DFT results

When orthorhombic SrPbZrTiO₆ in Pmm2, no. 25 is calculated with PBE (remark: doubtful: the cell and its end members may not have kept one structure), the energy of mixing from Pb2ZrTiO6 and Sr2ZrTiO6 in the P4mm structure is 2.366 meV/atom.